Task: estimate the r²SCAN with HSE06 band edges result for a S antisite on the Ga site in defect chalcopyrite zinc thiogallate in I-4 (site 2c at 0 0.5 0.25, in the growth that favours it most) (remark: further charges may be stable).
Answer: formation energy with Fermi level in mid gap 2.60 eV